## CrMoN2 (chromium molybdenum nitride) (space group P-3m1)
MACE-MPA-0 (machine-learned potential) results
volume: 9.3 Å³/atom